[HSE] In3Al3P5Sb [P3m1] (remark: doubtful): calculated Eg (direct) = 0.286 eV